cubic CoHfRhZr (No. 216) by r2SCAN => hafnium 5d density of states at the Fermi energy per eV per hafnium atom 0.72, zirconium 4d density of states at the Fermi energy per eV per zirconium atom 0.76, cobalt 3d density of states at the Fermi energy per eV per cobalt atom 0.27, rhodium 4d density of states at the Fermi energy per eV per rhodium atom 0.47
tetragonal FeGa5Hf (No. 123) by r2SCAN => hafnium 5d density of states at the Fermi energy per eV per hafnium atom 0.46, iron 3d density of states at the Fermi energy per eV per iron atom 0.97, gallium 4s density of states at the Fermi energy per eV per gallium atom 0.035, gallium 4p density of states at the Fermi energy per eV per gallium atom 0.16
orthorhombic BCoTa (No. 59) by r2SCAN => tantalum 5d density of states at the Fermi energy per eV per tantalum atom 0.28, cobalt 3d density of states at the Fermi energy per eV per cobalt atom 0.43, boron 2p density of states at the Fermi energy per eV per boron atom 0.11
tetragonal Ge3Ir4SiY2 (No. 115) by r2SCAN => yttrium 4d density of states at the Fermi energy per eV per yttrium atom 0.67, iridium 5d density of states at the Fermi energy per eV per iridium atom 0.40, germanium 4s density of states at the Fermi energy per eV per germanium atom 0.035, germanium 4p density of states at the Fermi energy per eV per germanium atom 0.29, silicon 3p density of states at the Fermi energy per eV per silicon atom 0.42
orthorhombic Ag3Zn13 (No. 38) by r2SCAN => silver 4d density of states at the Fermi energy per eV per silver atom 0.048, zinc 3d density of states at the Fermi energy per eV per zinc atom 0.009
CuNiMnTe3 (P21/m) by r²SCAN+rVV10 => copper 3d density of states at the Fermi energy per eV per copper atom 0.20, nickel 3d density of states at the Fermi energy per eV per nickel atom 0.55, manganese 3d density of states at the Fermi energy per eV per manganese atom 0.25, tellurium 5s density of states at the Fermi energy per eV per tellurium atom 0.008, tellurium 5p density of states at the Fermi energy per eV per tellurium atom 0.47
Ti6Co2Zn (Immm) by r2SCAN => titanium 3d density of states at the Fermi energy per eV per titanium atom 0.95, cobalt 3d density of states at the Fermi energy per eV per cobalt atom 0.39, zinc 3d density of states at the Fermi energy per eV per zinc atom 0.018
cubic AuPdTiZn (No. 216) by r2SCAN => titanium 3d density of states at the Fermi energy per eV per titanium atom 1.87, palladium 4d density of states at the Fermi energy per eV per palladium atom 0.33, gold 5d density of states at the Fermi energy per eV per gold atom 0.17, zinc 3d density of states at the Fermi energy per eV per zinc atom 0.008
monoclinic Al9Ni3Sr2 (No. 15) by r2SCAN => strontium 4d density of states at the Fermi energy per eV per strontium atom 0.35, nickel 3d density of states at the Fermi energy per eV per nickel atom 0.16, aluminum 3p density of states at the Fermi energy per eV per aluminum atom 0.14
trigonal C2Nb3ScSn2 (No. 156) by r2SCAN => scandium 3d density of states at the Fermi energy per eV per scandium atom 0.43, niobium 4d density of states at the Fermi energy per eV per niobium atom 0.64, tin 5s density of states at the Fermi energy per eV per tin atom 0.050, tin 5p density of states at the Fermi energy per eV per tin atom 0.24, carbon 2p density of states at the Fermi energy per eV per carbon atom 0.097
tetragonal InPd7S2 (No. 139) by r2SCAN => palladium 4d density of states at the Fermi energy per eV per palladium atom 0.52, indium 5s density of states at the Fermi energy per eV per indium atom 0.086, indium 5p density of states at the Fermi energy per eV per indium atom 0.091, sulfur 3p density of states at the Fermi energy per eV per sulfur atom 0.78
orthorhombic Ga4MgY (No. 71) by r2SCAN => yttrium 4d density of states at the Fermi energy per eV per yttrium atom 0.70, gallium 4s density of states at the Fermi energy per eV per gallium atom 0.040, gallium 4p density of states at the Fermi energy per eV per gallium atom 0.20
YScZn4 (F-43m) by r2SCAN => yttrium 4d density of states at the Fermi energy per eV per yttrium atom 1.01, scandium 3d density of states at the Fermi energy per eV per scandium atom 1.48, zinc 3d density of states at the Fermi energy per eV per zinc atom 0.013
orthorhombic Cr2GeRh5 (No. 55) by r2SCAN => chromium 3d density of states at the Fermi energy per eV per chromium atom 0.82, rhodium 4d density of states at the Fermi energy per eV per rhodium atom 0.88, germanium 4s density of states at the Fermi energy per eV per germanium atom 0.038, germanium 4p density of states at the Fermi energy per eV per germanium atom 0.12
orthorhombic Ba6Cu9O20Y3 (No. 47) by r2SCAN => barium 5d density of states at the Fermi energy per eV per barium atom 0.037, yttrium 4d density of states at the Fermi energy per eV per yttrium atom 0.006, copper 3d density of states at the Fermi energy per eV per copper atom 0.46, oxygen 2p density of states at the Fermi energy per eV per oxygen atom 0.27
SrAg2Ga2 (I4/mmm) by r2SCAN => strontium 4d density of states at the Fermi energy per eV per strontium atom 0.57, silver 4d density of states at the Fermi energy per eV per silver atom 0.072, gallium 4s density of states at the Fermi energy per eV per gallium atom 0.067, gallium 4p density of states at the Fermi energy per eV per gallium atom 0.57